First-principles data

r2SCAN+D3(BJ) predicts that rhombohedral W4MoS10 [R3m] has a lattice constant a of 3.170 Å and a lattice parameter c of 92.78 Å.
HSE06 gives a (11-20) slab of rhombohedral NiAgCu4Al2 [R3m] (film 10.3 angstroms in thickness) (remark: doubtful: it includes the strain energy of another functional's geometry) a surface energy per unit area of 1.34 J/m².
HSE06 predicts that the point defect V_Al× (14-fold site) in tetragonal Ru5CoAl6 [P4/mmm] (cell size N_atoms = 24) has a mean density of states in a window of roughly ±0.4 eV centred on EF of 0.608 states/eV per atom.
MACE-MPA-0 (machine-learned potential) gives the (100) surface of Sr2MnO3F [P4/nmm] (9.5 Å film) (remark: not the ground state) a surface energy per unit area of 0.77 J/m².
PBEsol predicts that the (010) surface of Ru3CoNi2 [Cm] (5.2 Å film) has a mean NN distance of 2.415 Å, a film thickness (nucleus to nucleus) of 3.724 Å and a shortest interatomic distance d_min of 2.395 Å.
r2SCAN+D3(BJ) predicts that an isolated sheet of monoclinic Hf2SnSSe5 [Cm] (1-layer) has a CBM depth below vacuum of 5.62 eV.
HSE06 gives tetragonal LiAgAl2S4 [I-4] a calculated widest gap in the density of states around EF of 3.900 eV and a calculated highest occupied to lowest unoccupied eigenvalue gap of 3.900 eV.
HSE06 gives a (11-20) slab of hexagonal Ba2PdCuP2 [P-6m2] (film 4.2 angstroms in thickness) a mean density of states in a window of roughly ±0.2 eV centred on EF of 0.194 states/eV per atom.